DFT results

Crystal  Space group  Theory  Magnetic moment per atom [μB per atom]
triclinic Na6MgCd8Al8P16  P1  DFT (r2SCAN)  0.0